formula	space group	system	theory	electronic density of states near the Fermi level (within about 0.4 eV) [states/eV per atom]
Ag3Au3Ga	P63/m	cadmium replacing gallium, 1 in 4	r2SCAN+SOC	0.270